DFT results

Within LAK ΔSCF on r2SCAN geometries, the nearest metal to an H on metal at an O vacancy holding one H (charge -1; with two electrons trapped on metals) in amorphous Ga-Zn oxide (Ga:Zn = 1:2) (remark: not checked against measurements; a learned potential made the glass; some sites may ionize in a larger cell; some sites include a lasting rearrangement of the glass; most sites are probably less stable than at charge +1) is found to have a 1σ width of the Ga 2p core-level shift (CLS) distribution for the 10 sites where that species is Ga of 0.38 eV and a 1σ width of the Zn 2p core-level shift (CLS) distribution for the 13 sites where that species is Zn of 0.19 eV.